First-principles data

| Crystal | Symmetry | System | Theory | Remark | Result |
|---|---|---|---|---|---|
| CdZnS2 | R3m | -2.4% uniaxial strain along [0001] | Stillinger-Weber (force field) | - | volume 22 Å³ per atom |
| Nb$_{5}$W | Cmmm, #65 | - | DFT-r2SCAN | - | volume 18 Å³ per atom |
| K2TeCl4 | I4/mmm | - | SevenNet-l3i5 (machine-learned potential) | without LO-TO splitting | highest zone-center phonon frequency 277 cm⁻¹ |
| CsVSe$_{2}$ | C2/c, #15 | - | PBEsol+SOC | - | net magnetic moment 0.2 μB per atom |
| RbCdBiF$_{6}$ | P312, #149 | - | DFT-r2SCAN | - | lattice constant a 6.133 Å; density 4.656 g/cm³; mean distance to the nearest neighbour 2.314 Å |
| BaInAs | P3m1, #156 | - | PET-MAD-S 1.6 (machine-learned potential) | - | bulk modulus 38 GPa |
| Na3F2Cl | P-3m1 | - | DFT-PBEsol | - | shear modulus (Hill average) 23.00 GPa; Young's modulus (Hill average) 57.43 GPa; elastic constant C11 67.40 GPa; elastic constant C12 24.54 GPa; elastic constant C13 24.23 GPa |
| PdNiO$_{2}$ | R-3m, #166 | - | DFT-r2SCAN | - | lowest optical phonon at the zone centre (negative if imaginary) 145.6 cm⁻¹ |
| Mg$_{4}$SnGeO$_{8}$ | F-43m, #216 | - | DFT-HSE06 | - | calculated smallest direct gap 4.454 eV |
| LuPdCuSn | F-43m, #216 | with the lattice vectors of ScPdCuSn | DFT-PBEsol | without LO-TO splitting | highest zone-center phonon frequency 162 cm⁻¹ |
| KCuCl$_{2}$ | R-3m, #166 | - | DFT-r2SCAN | - | mean electronic relative permittivity 2.246; long-wavelength refractive index (mean over directions) 1.499; birefringence (extraordinary less ordinary index) 0.125 |
| cubic diamond (carbon) | - | ε_[111] = +2.4%, uniaxial | AIREBO (force field) | - | energy relative to the unstrained cell 13.72 meV/atom; uniaxial stress, positive in tension 31.33 GPa |